Simulation summary

Compound & Symmetry & Functional & ħω_ph at 50% of cumulative ρ(77 K) [meV] \\
\hline
ZrRe2 & P63/mmc & r2SCAN & 13 \\
cubic Pd$_{3}$YS$_{4}$ & No. 223 & r2SCAN & 9.6 \\
BaCuAl2 & Cmcm & r2SCAN & 10 \\
orthorhombic Zn$_{2}$PdCa$_{2}$ & No. 71 & r2SCAN & 10 \\
LaIr2 & Fd-3m & PBEsol with spin–orbit coupling & 10 \\
CaC6 & R-3m & r2SCAN & 12 \\
hexagonal PtYAs & No. 194 & r2SCAN & 9.0 \\
rhombohedral AlMg$_{16}$Ba$_{2}$ & No. 160 & r2SCAN & 14 \\
hexagonal Sn$_{3}$Pt$_{2}$IrY$_{3}$ & No. 189 & PBEsol with spin–orbit coupling & 12 \\
orthorhombic Rh$_{8}$Sr$_{3}$B$_{6}$ & No. 69 & r2SCAN & 16 \\
tetragonal Sc$_{5}$GeS$_{4}$ & No. 87 & r2SCAN & 20 \\
Sc3InO & Pm-3m & r2SCAN & 23 \\
hexagonal Tc$_{2}$Zr & No. 194 & r2SCAN & 13 \\
monoclinic Pd$_{2}$Sr$_{3}$P$_{4}$ & No. 12 & r2SCAN & 13 \\
tetragonal V$_{3}$S & No. 121 & r2SCAN & 20 \\
tetragonal BiAg$_{3}$Se$_{4}$ & No. 121 & PBEsol with spin–orbit coupling & 3.9 \\